Within ωB97M-V//ωB97X-D3(BJ), gaseous GaMe2(NMe2) (name: (dimethylamido)dimethylgallium) is found to have a vertical ionization potential of 7.89 eV.
gaseous ZnF(NH2) (name: amidofluorozinc) was studied in ωB97M-V//ωB97X-D3(BJ) (remark: not checked against measurements), where its vertical ionization potential equals 10.05 eV, its adiabatic ionization potential equals 9.61 eV, its EA_ad equals 0.23 eV and its VDE (anion) equals 1.32 eV.